Simulation summary

orthorhombic PtRu(100) surface in Pmn2_1, 8.2-Å-thick slab | DFT (r2SCAN) | calculated band gap Eg: 0.00 eV